DFT results

Task: estimate the DFT (r2SCAN) result for TiSi2 [P6222] (C40 structure, in tension along [2-1-10], other stresses relaxed).
Answer: distance between the Si-Si neighbours that the load stretches most (at 0% tensile strain) 2.760 Å, distance between the Si-Si neighbours that the load stretches most (at 1% tensile strain) 2.785 Å, distance between the Si-Si neighbours that the load stretches most (at 2.5% tensile strain) 2.825 Å, distance between the Si-Si neighbours that the load stretches most (at 5% tensile strain) 2.894 Å, distance between the Si-Si neighbours that the load stretches most (at 7.5% tensile strain) 2.967 Å and distance between the Si-Si neighbours that the load stretches most (at 10% tensile strain) 3.050 Å

Q: What does DFT (r2SCAN) give for CoSi2 [Fm-3m, No. 225] (fluorite phase, (111)[1-10] shear deformation with the remaining strain components free to relax) (remark: past the first instability in r2SCAN)?
A: The distance between the Si-Si neighbours that the load stretches most (at 14% shear strain) is 3.015 Å, the distance between the Si-Si neighbours that the load stretches most (at 17.5% shear strain) is 3.122 Å, the distance between the Si-Si neighbours that the load stretches most (at 21% shear strain) is 3.218 Å, the distance between the Si-Si neighbours that the load stretches most (at 24.5% shear strain) is 3.312 Å, the distance between the Si-Si neighbours that the load stretches most (at 28% shear strain) is 3.409 Å and the distance between the Si-Si neighbours that the load stretches most (at 31.5% shear strain) is 3.491 Å.